{"formula": "a-In–Ga–Zn–O with cation ratio In:Ga:Zn = 1:3:2", "case": "hydroxyl's O at interstitial H (charge -1; with two electrons trapped on metals)", "xc": "r2SCAN meta-GGA", "remark": "such values missed their lab check; a learned potential made the glass; some sites may ionize in a larger cell; some sites include a lasting rearrangement of the glass; most sites are probably less stable than at charge +1", "size of the quadrupole coupling C_Q of ¹⁷O (mean over 21 sites) [MHz]": 5.74, "size of the quadrupole coupling C_Q of ¹⁷O (lowest of 21 sites) [MHz]": 2.14, "size of the quadrupole coupling C_Q of ¹⁷O (highest of 21 sites) [MHz]": 7.16, "scatter (1σ) of the size of the quadrupole coupling C_Q of ¹⁷O (over 21 sites) [MHz]": 1.22, "size of the quadrupole coupling C_Q of ¹⁷O (mean over the 7 sites where it's bonded to 1 Ga and 1 Zn) [MHz]": 6.27, "size of the quadrupole coupling C_Q of ¹⁷O (mean over the 3 sites where it's bonded to 1 In, 1 Ga and 1 Zn) [MHz]": 4.46}
{"formula": "InGaZnO4 (amorphous, low density, 5.53 g/cm³)", "case": "O atom (of those within 4 Å) whose 1s level changes most at an O vacancy (charge 0)", "xc": "HSE06 on r2SCAN geometries", "remark": "such values missed their lab check; a learned potential made the glass; some sites may ionize in a larger cell; some sites include a lasting rearrangement of the glass", "size of the quadrupole coupling C_Q of ¹⁷O (mean over the 4 sites where it's bonded to 1 In and 2 Ga) [MHz]": 5.61, "size of the quadrupole coupling C_Q of ¹⁷O (mean over the 7 sites where it's bonded to 1 In, 1 Ga and 1 Zn) [MHz]": 4.50}
{"formula": "a-In–Ga–Zn–O with cation ratio In:Ga:Zn = 10:1:1", "case": "O atom (of those within 4 Å) whose 1s level changes most at interstitial H (charge -1)", "xc": "r2SCAN meta-GGA", "remark": "such values missed their lab check; a learned potential made the glass; some sites include a lasting rearrangement of the glass; most sites probably have a lower form", "size of the quadrupole coupling C_Q of ¹⁷O (mean over 15 sites) [MHz]": 3.37, "size of the quadrupole coupling C_Q of ¹⁷O (lowest of 15 sites) [MHz]": 1.39, "size of the quadrupole coupling C_Q of ¹⁷O (highest of 15 sites) [MHz]": 5.52, "scatter (1σ) of the size of the quadrupole coupling C_Q of ¹⁷O (over 15 sites) [MHz]": 1.31, "size of the quadrupole coupling C_Q of ¹⁷O (mean over the 6 sites where it's bonded to 3 In) [MHz]": 4.27, "size of the quadrupole coupling C_Q of ¹⁷O (mean over the 4 sites where it's bonded to 3 In and 1 Ga) [MHz]": 2.90}
{"formula": "a-In–Ga–Zn–O with cation ratio In:Ga:Zn = 4:1:1", "case": "O atom (of those within 4 Å) whose 1s level changes most at an O vacancy (charge +2)", "xc": "r2SCAN meta-GGA", "remark": "such values missed their lab check; a learned potential made the glass; some sites include a lasting rearrangement of the glass", "size of the quadrupole coupling C_Q of ¹⁷O (mean over 16 sites) [MHz]": 4.09, "size of the quadrupole coupling C_Q of ¹⁷O (lowest of 16 sites) [MHz]": 1.89, "size of the quadrupole coupling C_Q of ¹⁷O (highest of 16 sites) [MHz]": 6.35, "scatter (1σ) of the size of the quadrupole coupling C_Q of ¹⁷O (over 16 sites) [MHz]": 1.31, "size of the quadrupole coupling C_Q of ¹⁷O (mean over the 3 sites where it's bonded to 2 In and 1 Ga) [MHz]": 4.97, "size of the quadrupole coupling C_Q of ¹⁷O (mean over the 3 sites where it's bonded to 2 In, 1 Ga and 1 Zn) [MHz]": 3.05}
{"formula": "amorphous In-Ga-Zn oxide (In:Ga:Zn = 2:3:1)", "case": "O atom (of those within 4 Å) whose 1s level changes most at an O vacancy (charge 0)", "xc": "HSE06 on r2SCAN geometries", "remark": "such values missed their lab check; a learned potential made the glass; some sites may ionize in a larger cell", "size of the quadrupole coupling C_Q of ¹⁷O (mean over 7 sites) [MHz]": 4.26, "size of the quadrupole coupling C_Q of ¹⁷O (lowest of 7 sites) [MHz]": 3.14, "size of the quadrupole coupling C_Q of ¹⁷O (highest of 7 sites) [MHz]": 5.84, "scatter (1σ) of the size of the quadrupole coupling C_Q of ¹⁷O (over 7 sites) [MHz]": 0.94}
{"formula": "amorphous GaZnO_x (Ga/Zn = 1/1)", "case": "hydroxyl's O at interstitial H (charge -1; with two electrons trapped on metals)", "xc": "LAK on r2SCAN geometries", "remark": "such values missed their lab check; a learned potential made the glass; some sites may ionize in a larger cell; most sites include a lasting rearrangement of the glass; most sites are probably less stable than at charge +1", "size of the quadrupole coupling C_Q of ¹⁷O (mean over 8 sites) [MHz]": 6.16, "size of the quadrupole coupling C_Q of ¹⁷O (lowest of 8 sites) [MHz]": 4.43, "size of the quadrupole coupling C_Q of ¹⁷O (highest of 8 sites) [MHz]": 6.97, "scatter (1σ) of the size of the quadrupole coupling C_Q of ¹⁷O (over 8 sites) [MHz]": 0.91}
{"formula": "amorphous In-Ga-Zn oxide (In:Ga:Zn = 1:1:4)", "case": "O atom (of those within 4 Å) whose 1s level changes most at interstitial H (charge -1)", "xc": "LAK on r2SCAN geometries", "remark": "such values missed their lab check; a learned potential made the glass; some sites include a lasting rearrangement of the glass; most sites probably have a lower form", "size of the quadrupole coupling C_Q of ¹⁷O (mean over 16 sites) [MHz]": 3.38, "size of the quadrupole coupling C_Q of ¹⁷O (lowest of 16 sites) [MHz]": 0.90, "size of the quadrupole coupling C_Q of ¹⁷O (highest of 16 sites) [MHz]": 4.51, "scatter (1σ) of the size of the quadrupole coupling C_Q of ¹⁷O (over 16 sites) [MHz]": 1.03, "size of the quadrupole coupling C_Q of ¹⁷O (mean over the 3 sites where it's bonded to 1 In and 2 Zn) [MHz]": 3.57, "size of the quadrupole coupling C_Q of ¹⁷O (mean over the 3 sites where it's bonded to 1 In and 3 Zn) [MHz]": 3.16}
{"formula": "amorphous InGaO_x (In/Ga = 3/1)", "case": "O atom (of those within 4 Å) whose 1s level changes most at an O vacancy holding one H (charge +1)", "xc": "LAK on r2SCAN geometries", "remark": "such values missed their lab check; a learned potential made the glass; some sites include a lasting rearrangement of the glass", "size of the quadrupole coupling C_Q of ¹⁷O (mean over 12 sites) [MHz]": 3.49, "size of the quadrupole coupling C_Q of ¹⁷O (lowest of 12 sites) [MHz]": 1.50, "size of the quadrupole coupling C_Q of ¹⁷O (highest of 12 sites) [MHz]": 6.37, "scatter (1σ) of the size of the quadrupole coupling C_Q of ¹⁷O (over 12 sites) [MHz]": 1.48, "size of the quadrupole coupling C_Q of ¹⁷O (mean over the 3 sites where it's bonded to 2 In and 1 Ga) [MHz]": 4.12, "size of the quadrupole coupling C_Q of ¹⁷O (mean over the 4 sites where it's bonded to 4 In) [MHz]": 2.46}
{"formula": "a-In–Ga–Zn–O with cation ratio In:Ga:Zn = 1:1:2", "case": "hydroxyl's O at interstitial H (charge +1)", "xc": "LAK on r2SCAN geometries", "remark": "such values missed their lab check; a learned potential made the glass; some sites include a lasting rearrangement of the glass", "size of the quadrupole coupling C_Q of ¹⁷O (mean over 23 sites) [MHz]": 5.86, "size of the quadrupole coupling C_Q of ¹⁷O (lowest of 23 sites) [MHz]": 3.02, "size of the quadrupole coupling C_Q of ¹⁷O (highest of 23 sites) [MHz]": 7.35, "scatter (1σ) of the size of the quadrupole coupling C_Q of ¹⁷O (over 23 sites) [MHz]": 1.13, "size of the quadrupole coupling C_Q of ¹⁷O (mean over the 4 sites where it's bonded to 1 Ga and 1 Zn) [MHz]": 6.08, "size of the quadrupole coupling C_Q of ¹⁷O (mean over the 5 sites where it's bonded to 2 In and 1 Zn) [MHz]": 5.62}
{"formula": "a-In–Ga–Zn–O with cation ratio In:Ga:Zn = 3:2:1", "case": "O atom (of those within 4 Å) whose 1s level changes most at an O vacancy (charge +2)", "xc": "r2SCAN meta-GGA", "remark": "such values missed their lab check; a learned potential made the glass; some sites include a lasting rearrangement of the glass", "size of the quadrupole coupling C_Q of ¹⁷O (mean over 8 sites) [MHz]": 3.94, "size of the quadrupole coupling C_Q of ¹⁷O (lowest of 8 sites) [MHz]": 2.04, "size of the quadrupole coupling C_Q of ¹⁷O (highest of 8 sites) [MHz]": 5.48, "scatter (1σ) of the size of the quadrupole coupling C_Q of ¹⁷O (over 8 sites) [MHz]": 1.27}
{"formula": "a-In–Ga–Zn–O with cation ratio In:Ga:Zn = 1:2:1", "case": "O atom (of those within 4 Å) whose 1s level changes most at an O vacancy holding one H (charge +1)", "xc": "r2SCAN meta-GGA", "remark": "such values missed their lab check; a learned potential made the glass; some sites include a lasting rearrangement of the glass", "size of the quadrupole coupling C_Q of ¹⁷O (mean over 12 sites) [MHz]": 4.59, "size of the quadrupole coupling C_Q of ¹⁷O (lowest of 12 sites) [MHz]": 1.72, "size of the quadrupole coupling C_Q of ¹⁷O (highest of 12 sites) [MHz]": 6.58, "scatter (1σ) of the size of the quadrupole coupling C_Q of ¹⁷O (over 12 sites) [MHz]": 1.71}
{"formula": "amorphous In-Zn oxide (In:Zn = 1:3)", "case": "hydroxyl's O at an O vacancy holding two H (charge +2)", "xc": "HSE06 on r2SCAN geometries", "remark": "such values missed their lab check; a learned potential made the glass", "size of the quadrupole coupling C_Q of ¹⁷O (mean over 4 sites) [MHz]": 5.23, "size of the quadrupole coupling C_Q of ¹⁷O (lowest of 4 sites) [MHz]": 4.11, "size of the quadrupole coupling C_Q of ¹⁷O (highest of 4 sites) [MHz]": 5.84, "scatter (1σ) of the size of the quadrupole coupling C_Q of ¹⁷O (over 4 sites) [MHz]": 0.76}
{"formula": "amorphous In-Ga-Zn oxide (In:Ga:Zn = 2:1:3)", "case": "O atom (of those within 4 Å) whose 1s level changes most at an O vacancy holding one H (charge -1; with two electrons trapped on metals)", "xc": "r2SCAN meta-GGA", "remark": "such values missed their lab check; a learned potential made the glass; some sites may ionize in a larger cell; some sites include a lasting rearrangement of the glass; most sites are probably less stable than at charge +1", "size of the quadrupole coupling C_Q of ¹⁷O (mean over 6 sites) [MHz]": 3.55, "size of the quadrupole coupling C_Q of ¹⁷O (lowest of 6 sites) [MHz]": 2.20, "size of the quadrupole coupling C_Q of ¹⁷O (highest of 6 sites) [MHz]": 5.05, "scatter (1σ) of the size of the quadrupole coupling C_Q of ¹⁷O (over 6 sites) [MHz]": 1.17}
{"formula": "a-In–Ga–Zn–O with cation ratio In:Ga:Zn = 1:3:6", "case": "hydroxyl's O at interstitial H (charge -1; with two electrons trapped on metals)", "xc": "r2SCAN meta-GGA", "remark": "such values missed their lab check; a learned potential made the glass; some sites may ionize in a larger cell; some sites include a lasting rearrangement of the glass; most sites are probably less stable than at charge +1", "size of the quadrupole coupling C_Q of ¹⁷O (mean over 16 sites) [MHz]": 5.43, "size of the quadrupole coupling C_Q of ¹⁷O (lowest of 16 sites) [MHz]": 3.92, "size of the quadrupole coupling C_Q of ¹⁷O (highest of 16 sites) [MHz]": 7.43, "scatter (1σ) of the size of the quadrupole coupling C_Q of ¹⁷O (over 16 sites) [MHz]": 0.99, "size of the quadrupole coupling C_Q of ¹⁷O (mean over the 6 sites where it's bonded to 1 Ga and 2 Zn) [MHz]": 4.98, "size of the quadrupole coupling C_Q of ¹⁷O (mean over the 3 sites where it's bonded to 2 Zn) [MHz]": 5.57}
{"formula": "amorphous InZnO_x (In/Zn = 1/2)", "case": "hydroxyl's O at interstitial H (charge -1; with two electrons trapped on metals)", "xc": "HSE06 on r2SCAN geometries", "remark": "such values missed their lab check; a learned potential made the glass; most sites may ionize in a larger cell; some sites include a lasting rearrangement of the glass; most sites are probably less stable than at charge +1", "size of the quadrupole coupling C_Q of ¹⁷O (mean over 8 sites) [MHz]": 5.49, "size of the quadrupole coupling C_Q of ¹⁷O (lowest of 8 sites) [MHz]": 3.74, "size of the quadrupole coupling C_Q of ¹⁷O (highest of 8 sites) [MHz]": 6.61, "scatter (1σ) of the size of the quadrupole coupling C_Q of ¹⁷O (over 8 sites) [MHz]": 1.10}
{"formula": "amorphous Ga2O3", "case": "hydroxyl's O at interstitial H (charge +1)", "xc": "r2SCAN meta-GGA", "remark": "such values missed their lab check; a learned potential made the glass; some sites include a lasting rearrangement of the glass", "size of the quadrupole coupling C_Q of ¹⁷O (mean over 16 sites) [MHz]": 6.08, "size of the quadrupole coupling C_Q of ¹⁷O (lowest of 16 sites) [MHz]": 3.11, "size of the quadrupole coupling C_Q of ¹⁷O (highest of 16 sites) [MHz]": 7.76, "scatter (1σ) of the size of the quadrupole coupling C_Q of ¹⁷O (over 16 sites) [MHz]": 1.10}
{"formula": "amorphous In-Ga-Zn oxide (In:Ga:Zn = 5:1:6)", "case": "O atom (of those within 4 Å) whose 1s level changes most at an O vacancy (charge 0)", "xc": "LAK on r2SCAN geometries", "remark": "such values missed their lab check; a learned potential made the glass; some sites may ionize in a larger cell; some sites include a lasting rearrangement of the glass", "size of the quadrupole coupling C_Q of ¹⁷O (mean over 15 sites) [MHz]": 2.83, "size of the quadrupole coupling C_Q of ¹⁷O (lowest of 15 sites) [MHz]": 0.92, "size of the quadrupole coupling C_Q of ¹⁷O (highest of 15 sites) [MHz]": 5.19, "scatter (1σ) of the size of the quadrupole coupling C_Q of ¹⁷O (over 15 sites) [MHz]": 1.18}
{"formula": "a-In–Ga–Zn–O with cation ratio In:Ga:Zn = 5:1:3", "case": "O atom (of those within 4 Å) whose 1s level changes most at an O vacancy (charge +2)", "xc": "r2SCAN meta-GGA", "remark": "such values missed their lab check; a learned potential made the glass; some sites aren't minima in HSE06; some sites include a lasting rearrangement of the glass", "size of the quadrupole coupling C_Q of ¹⁷O (mean over 16 sites) [MHz]": 3.21, "size of the quadrupole coupling C_Q of ¹⁷O (lowest of 16 sites) [MHz]": 1.64, "size of the quadrupole coupling C_Q of ¹⁷O (highest of 16 sites) [MHz]": 5.75, "scatter (1σ) of the size of the quadrupole coupling C_Q of ¹⁷O (over 16 sites) [MHz]": 1.48, "size of the quadrupole coupling C_Q of ¹⁷O (mean over the 3 sites where it's bonded to 2 In and 2 Zn) [MHz]": 2.31, "size of the quadrupole coupling C_Q of ¹⁷O (mean over the 4 sites where it's bonded to 3 In and 1 Zn) [MHz]": 2.18}
{"formula": "a-In–Ga–Zn–O with cation ratio In:Ga:Zn = 2:1:1", "case": "hydroxyl's O at interstitial H (charge -1; with two electrons trapped on metals)", "xc": "HSE06 on r2SCAN geometries", "remark": "such values missed their lab check; a learned potential made the glass; most sites may ionize in a larger cell; some sites aren't minima in HSE06; most sites include a lasting rearrangement of the glass; most sites are probably less stable than at charge +1", "size of the quadrupole coupling C_Q of ¹⁷O (mean over 27 sites) [MHz]": 5.30, "size of the quadrupole coupling C_Q of ¹⁷O (lowest of 27 sites) [MHz]": 2.08, "size of the quadrupole coupling C_Q of ¹⁷O (highest of 27 sites) [MHz]": 7.15, "scatter (1σ) of the size of the quadrupole coupling C_Q of ¹⁷O (over 27 sites) [MHz]": 1.15, "size of the quadrupole coupling C_Q of ¹⁷O (mean over the 5 sites where it's bonded to 2 In and 1 Zn) [MHz]": 5.59, "size of the quadrupole coupling C_Q of ¹⁷O (mean over the 6 sites where it's bonded to 3 In) [MHz]": 5.05}
{"formula": "amorphous InZnO_x (In/Zn = 1/1)", "case": "hydroxyl's O at interstitial H (charge -1; with two electrons trapped on metals)", "xc": "HSE06 on r2SCAN geometries", "remark": "such values missed their lab check; a learned potential made the glass; most sites may ionize in a larger cell; some sites aren't minima in HSE06; most sites include a lasting rearrangement of the glass; most sites are probably less stable than at charge +1", "size of the quadrupole coupling C_Q of ¹⁷O (mean over 16 sites) [MHz]": 5.07, "size of the quadrupole coupling C_Q of ¹⁷O (lowest of 16 sites) [MHz]": 2.64, "size of the quadrupole coupling C_Q of ¹⁷O (highest of 16 sites) [MHz]": 7.23, "scatter (1σ) of the size of the quadrupole coupling C_Q of ¹⁷O (over 16 sites) [MHz]": 1.43, "size of the quadrupole coupling C_Q of ¹⁷O (mean over the 6 sites where it's bonded to 2 In and 1 Zn) [MHz]": 4.80, "size of the quadrupole coupling C_Q of ¹⁷O (mean over the 5 sites where it's bonded to 3 In) [MHz]": 5.42}
{"formula": "amorphous Ga-Zn oxide (Ga:Zn = 5:1)", "case": "O atom (of those within 4 Å) whose 1s level changes most at an O vacancy (charge +2)", "xc": "r2SCAN meta-GGA", "remark": "such values missed their lab check; a learned potential made the glass; some sites include a lasting rearrangement of the glass", "size of the quadrupole coupling C_Q of ¹⁷O (mean over 7 sites) [MHz]": 4.94, "size of the quadrupole coupling C_Q of ¹⁷O (lowest of 7 sites) [MHz]": 3.42, "size of the quadrupole coupling C_Q of ¹⁷O (highest of 7 sites) [MHz]": 6.36, "scatter (1σ) of the size of the quadrupole coupling C_Q of ¹⁷O (over 7 sites) [MHz]": 1.19}
{"formula": "amorphous GaZnO_x (Ga/Zn = 2/1)", "case": "hydroxyl's O at interstitial H (charge +1)", "xc": "r2SCAN meta-GGA", "remark": "such values missed their lab check; a learned potential made the glass; some sites include a lasting rearrangement of the glass", "size of the quadrupole coupling C_Q of ¹⁷O (mean over 6 sites) [MHz]": 5.15, "size of the quadrupole coupling C_Q of ¹⁷O (lowest of 6 sites) [MHz]": 3.34, "size of the quadrupole coupling C_Q of ¹⁷O (highest of 6 sites) [MHz]": 6.38, "scatter (1σ) of the size of the quadrupole coupling C_Q of ¹⁷O (over 6 sites) [MHz]": 1.17}
{"formula": "amorphous In-Ga oxide (In:Ga = 1:1)", "case": "hydroxyl's O at an O vacancy holding two H (charge +2)", "xc": "r2SCAN meta-GGA", "remark": "such values missed their lab check; a learned potential made the glass; some sites aren't minima in HSE06", "size of the quadrupole coupling C_Q of ¹⁷O (mean over 4 sites) [MHz]": 5.98, "size of the quadrupole coupling C_Q of ¹⁷O (lowest of 4 sites) [MHz]": 5.15, "size of the quadrupole coupling C_Q of ¹⁷O (highest of 4 sites) [MHz]": 7.35, "scatter (1σ) of the size of the quadrupole coupling C_Q of ¹⁷O (over 4 sites) [MHz]": 0.97}
{"formula": "a-In–Ga–Zn–O with cation ratio In:Ga:Zn = 3:1:2", "case": "O atom (of those within 4 Å) whose 1s level changes most at an O vacancy holding one H (charge +1)", "xc": "HSE06 on r2SCAN geometries", "remark": "such values missed their lab check; a learned potential made the glass; some sites aren't minima in HSE06; some sites include a lasting rearrangement of the glass", "size of the quadrupole coupling C_Q of ¹⁷O (mean over 19 sites) [MHz]": 4.12, "size of the quadrupole coupling C_Q of ¹⁷O (lowest of 19 sites) [MHz]": 1.24, "size of the quadrupole coupling C_Q of ¹⁷O (highest of 19 sites) [MHz]": 5.86, "scatter (1σ) of the size of the quadrupole coupling C_Q of ¹⁷O (over 19 sites) [MHz]": 1.24}